{"compound": "clean monoclinic HfO2(001) slab", "system": "surface Hf atom (bonded to 6 O and H; 1.0 Å below the adsorbate-free surface's top heavy atom) beside reacted SiH4 (split into SiH3 (on Hf and O) and H (on Hf)), areal coverage of 0.95 per square nanometer", "method": "r2SCAN ΔSCF on r2SCAN+rVV10 geometries", "remark": "its lab check passed, but had no case like this; the surface is metastable, as it has a lower form; its calibration, in a metal, may not carry over; other products may be lower; less sure for a transition metal in a compound", "core-level Hf 4f7/2 binding energy (from the vacuum level of the adsorbate-free surface, calibrated to one measured line) [eV]": 21.90}